DFT results

Calculations on the neutral V<sub>Cu</sub> defect (site 2 of 3) in Na<sub>8</sub>Cu<sub>5</sub>O<sub>10</sub> in Cm, no. 8 (46-atom supercell, referenced to the pure elements) with PET-OMat-S (machine-learned potential) yield a formation energy of 0.4 eV.
With HSE06, we obtain for a neutral Mo vacancy (site 1 of 5) in WMo14Al in P4/mmm (32-atom cell, from the pure elements) (remark: doubtful: it includes the strain energy of another functional's geometry) a formation energy of 4.6 eV.
Calculations on the neutral V<sub>Se</sub> defect (site 1 of 4) in Hf<sub>3</sub>TaSe<sub>8</sub> in P-3m1, no. 164 (36-atom supercell, referenced to the pure elements) with MS-PBEl (remark: doubtful: it includes the strain energy of another functional's geometry) yield a formation energy of 3.3 eV.
With HSE06, we obtain for the neutral V<sub>P</sub> defect (site 6 of 6) in In<sub>7</sub>P<sub>6</sub>Sb in P1, no. 1 (28-atom supercell, referenced to the pure elements) (remark: doubtful: it includes the strain energy of another functional's geometry) a formation energy of 3.0 eV.
Calculations on the neutral H<sub>i</sub> defect in W<sub>3</sub>CrCN<sub>3</sub> in P3m1, no. 156 (32-atom supercell, referenced to the pure elements) with r2SCAN+rVV10 yield a formation energy of 1.0 eV.
With SevenNet-0 (machine-learned potential), we obtain for the neutral V<sub>Ni</sub> defect (site 2 of 3) in Co<sub>5</sub>Ni<sub>3</sub>Si<sub>4</sub> in Pm, no. 6 (24-atom supercell, referenced to the pure elements) a formation energy of 1.2 eV.
With r2SCAN, we obtain for the neutral Fe<sub>Pd</sub> defect in VFePtPd in I-4m2, no. 119 (32-atom supercell, referenced to the pure elements) (remark: doubtful) a formation energy of 0.2 eV.
With r2SCAN+D3(BJ)+SOC, we obtain for a neutral W vacancy in NbWS3Se in Pm (36-atom cell, from the pure elements) (remark: doubtful: it includes the strain energy of another functional's geometry) a formation energy of 5.5 eV.
With optB88-vdW, we obtain for the neutral H<sub>i</sub> defect in Ta<sub>13</sub>W<sub>3</sub> in Amm2, no. 38 (in the tungsten-rich limit, using a cell of 32 atoms) (remark: doubtful: it includes the strain energy of another functional's geometry) a formation energy of -0.4 eV.
Calculations on the neutral V<sub>As</sub> defect in In<sub>5</sub>GaP<sub>4</sub>As<sub>2</sub> in P-4m2, no. 115 (24-atom supercell, referenced to the pure elements) with PBEsol yield a formation energy of 2.1 eV.
Calculations on the neutral V<sub>Sn</sub> defect in Ba<sub>4</sub>Sn<sub>2</sub>Bi<sub>5</sub> in P-1, no. 2 (33-atom supercell, referenced to the pure elements) with r2SCAN yield a formation energy of 0.4 eV.
With mBEEF, we obtain for the neutral Ga<sub>Se</sub> defect (site 1 of 3) in ordered In<sub>0.25</sub>Ga<sub>0.75</sub>Se<sub>0.75</sub>S<sub>0.25</sub> in R3m, no. 160 (32-atom supercell, referenced to the pure elements) (remark: doubtful: it includes the strain energy of another functional's geometry) a formation energy of 3.1 eV.